Computed values

[RPBE] a single Zr adatom on Ni(111): distance to the nearest Ni atom (at the easiest hop's saddle) = 2.29 Å, height above the clean surface's outermost atom (at the easiest hop's saddle) = 1.79 Å, Bader charge (at the easiest hop's saddle) = 1.15 e, magnitude of its Hirshfeld spin moment (at the easiest hop's saddle) = 0.29 μB
[r2SCAN+rVV10] a single Mo adatom on Cu(111) with Ni in a quarter of its top layer (remark: the added element's arrangement is assumed): distance to the nearest Ni atom (at its lowest site) = 2.32 Å, height above the clean surface's outermost atom (at its lowest site) = 1.93 Å, Bader charge (at its lowest site) = 0.42 e, magnitude of its Hirshfeld spin moment (at its lowest site) = 3.84 μB
[r2SCAN+rVV10] a single Rh adatom on bare NiAl(110): distance to the nearest Ni atom (at its lowest site) = 2.37 Å, height above the clean surface's outermost atom (at its lowest site) = 1.47 Å, Bader charge (at its lowest site) = -1.14 e, magnitude of its Hirshfeld spin moment (at its lowest site) = 0.46 μB
[r2SCAN+rVV10] single W adatom on Ni-substituted Mo(110) (Ni in 1/4 of the top layer) (remark: the added element's arrangement is assumed): distance to the nearest Ni atom (at its lowest site) = 2.33 Å, height above the clean surface's outermost atom (at its lowest site) = 1.45 Å, Bader charge (at its lowest site) = -0.08 e, magnitude of its Hirshfeld spin moment (at its lowest site) = 0.00 μB
[RPBE] isolated Co adatom on a monolayer of Ni grown pseudomorphically on Co(0001) (remark: the added element's arrangement is assumed): distance to the nearest Ni atom (at the easiest hop's saddle) = 2.27 Å, height above the clean surface's outermost atom (at the easiest hop's saddle) = 1.80 Å, Bader charge (at the easiest hop's saddle) = 0.17 e, magnitude of its Hirshfeld spin moment (at the easiest hop's saddle) = 2.22 μB